In3Ga3P2Sb4 (Cm) / MACE-MPA-0+D3(BJ) (machine-learned potential) / formation energy per atom -0.1 eV/atom
Cd1 Hg2 S3 (Cmc21) / r²SCAN+D3(BJ)-ATM+SOC (remark: doubtful: it includes the strain energy of another functional's geometry) / formation energy per atom -0.5 eV/atom